Within PET-OMAD-S (machine-learned potential), Cd1 P1 Ru1 Sb1 (R3m) is found to have a formation energy of 0.06 eV/atom.